Computed values

## a-Al2O3 with a largely disordered NiTa overlayer, interfacial oxygen 7 nm⁻²
r2SCAN with HSE06 band edges results
remark: a learned potential made the glass; doubtful
p-type Schottky barrier: 3.881 eV

## a-ZrO2 with an AlFe overlayer
r2SCAN with HSE06 band edges results
remark: a learned potential made the glass; doubtful
p-type Schottky barrier: 4.191 eV

## a-B0.6Zn0.4O1.3/4H-SiC insulator-semiconductor interface
r2SCAN with hybrid band edges results
remark: a learned potential made the glass
valence band offset (barrier for holes): 2.868 eV

## Ir3V on amorphous HfO2
r2SCAN with HSE06 band edges results
remark: a learned potential made the glass; doubtful
p-type Schottky barrier: 3.259 eV

## a-SiO2 with a Ni3Mo overlayer
r2SCAN with HSE06 band edges results
remark: a learned potential made the glass; doubtful
p-type Schottky barrier: 4.851 eV

## a-ZrO2 with a Ba3Ni overlayer
r2SCAN with HSE06 band edges results
remark: a learned potential made the glass; doubtful
p-type Schottky barrier: 4.386 eV

## a-Al0.6Hf0.4O1.7/gallium nitride insulator-semiconductor interface
r2SCAN with hybrid band edges results
remark: a learned potential made the glass
valence band offset (barrier for holes): 1.295 eV

## amorphous GeSiO4 on 4H-SiC
r2SCAN with hybrid band edges results
remark: a learned potential made the glass
valence band offset (barrier for holes): 3.893 eV

## a-Al2O3 with an Y3Ti overlayer
r2SCAN with HSE06 band edges results
remark: a learned potential made the glass; doubtful
p-type Schottky barrier: 4.973 eV

## a-ZrO2 with a crystalline Cu3Pt overlayer, interfacial oxygen 7 nm⁻²
r2SCAN with HSE06 band edges results
remark: a learned potential made the glass; doubtful
p-type Schottky barrier: 1.962 eV

## a-ZrO2 with a crystalline NbOs overlayer
r2SCAN with HSE06 band edges results
remark: a learned potential made the glass; doubtful
p-type Schottky barrier: 3.908 eV